## Ir8HfMg3 [P3m1, #156]
rev-vdW-DF2 results
remark: doubtful: it includes the strain energy of another functional's geometry
heat of formation: -0.38 eV atom⁻¹

## indium sesquioxide [C2/m, #12], +1.5% (001) biaxial strain
DFT-r2SCAN results
conduction-band effective mass: 0.16 m0
observed: unstrained In2O3 (Ia-3): electron mass 0.3 m_e (crystalline)

## MnAl2Ga [P63/mmc], spins up-down-up-down
DFT (LDA) results
remark: doubtful
atomic volume: 14.0 A^3/atom

## MgNb5O12 [C2]
DFT-r2SCAN results
mean distance between the Nb site and its first-shell neighbors: 1.953 Å

## cubic PbVO3 [Pm-3m]
DFT-r2SCAN results
density ρ: 8.742 g/cm3
mean nearest-neighbour distance: 2.098 Å
length of lattice vector a: 3.874 Å
average of the 12 shortest interatomic distances from the Pb site: 2.739 Å

## Zr2V3Cu [R-3m]
AM05 results
density of states within about 0.2 eV of the Fermi energy: 1.260 states/eV per atom

## C28H15N5 [P-1, #2], at p = 1.5 GPa
HSE06+D3(BJ) results
remark: doubtful
calculated bandgap: 0.41 eV

## LiUO3 [R-3c]
DFT-HSE06 results
atomic volume: 12.7 A^3/atom

## C26H34N4 [P-1, #2], at p = 2 GPa
HSE06+D3 results
conduction-band effective mass: 1.82 m0

## Ta4Ca3NaN8 [R-3m, #166], +0.75% axial strain in the [11-20] direction
DFT-PBEsol results
density of states within about 0.4 eV of the Fermi energy: 0.293 states/eV per atom
strain energy per atom: 0.747 meV/atom
uniaxial tensile stress (negative in compression): 2.850 GPa

## NaSbV4O12 [P-1, #2]
DFT-PBEsol results
remark: doubtful
directional harmonic mean hole mass ⟨1/mh*⟩⁻¹: 4.150 m0

## caesium hexafluorogermanate [Fm-3m, #225]
DFT-PBEsol results
lowest Γ-point phonon frequency excluding acoustic modes (imaginary reported as negative): 58.90 cm-1
average ε∞: 2.110
n∞ (orientational average): 1.452
extraordinary minus ordinary refractive index: 0.000

## NaCu2VS4 [P-42m], +2.4% uniaxial strain along [110], other dimensions held
DFT-r2SCAN results
conduction-band effective mass: 2.86 m0

## Hg3Be2S5 [R3m], -2% uniaxial strain along [0001]
DFT-HSE06 results
calculated minimum direct band gap: 1.202 eV

## TaMnNi2O6 [R3, #146]
SevenNet-l3i5 (machine-learned potential) results
remark: without LO-TO splitting
ω_max(Γ): 734 cm-1

## BiCuLi2S4 [Pc, #7]
PET-MAD-S 1.6 (machine-learned potential) results
remark: without LO-TO splitting
ω_max(Γ): 367 cm-1